Formula & System & Method & Remark & Mean CN_eff(Y) & Mean distance from Y to its bonded neighbours [Å] & Mean Y Bader charge [e] & Shortest Y–Y distance [Å] & Smallest separation between yttrium and a vacant oxygen site [Å] & Average change in the vectors between bonded atoms far from any dopant [Å] \\
\hline
unsupported 6-cation-layer slab model of the rutile (P42/mnm) GeO₂ (110) surface & Y-doped on Ge sites in a 2×1 cell, 2 Y and 1 O vacancy per 36 Å² cell, bare, dopants in the outermost cation layer & r2SCAN+rVV10 & not checked against measurements & 5.85 & 2.247 & 2.23 & 3.02 & 1.28 & 0.01 \\